We ran transition-state theory on rev-vdW-DF2//r2SCAN+rVV10 on the reaction C6H6N* + H2O → aniline + OH* at a full inhibitor layer of aniline (bound by aniline + OH* → C6H6N* + H2O; 3.6 per nm²) on wurtzite CoO(0001) with 5.7 bridging OH per nm² (a model of cobalt's native oxide) (1.40 nm² cell, gas at 10 Pa) (remark: r2SCAN+rVV10 missed its lab check on layers' densities and losses; includes a rearrangement of the surface; this method nearly closes the oxide's gap) and found that its log10 of the net rate per site in s⁻¹, ignoring competing reactions (150 °C) is 1.9, its log10 of the net rate per site in s⁻¹, ignoring competing reactions (250 °C) is 2.7, its log10 of the net rate per site in s⁻¹, ignoring competing reactions (350 °C) is 3.3 and its log10 of the net rate per site in s⁻¹, ignoring competing reactions (450 °C) is 3.5.
When an O vacancy near the Al₂O₃/As-terminated In₀.₅Ga₀.₅As(001) interface (5.2 Å into the amorphous Al2O3 from interface 1, the upper As-terminated (001) face of In0.5Ga0.5As against Al2O3, total charge +1, reaction: H in the O vacancy → the vacancy + H on a nearby anion) is calculated with DFT (r2SCAN) (remark: one path at one site in one model; not checked against measurements), the forward barrier is 3.21 eV.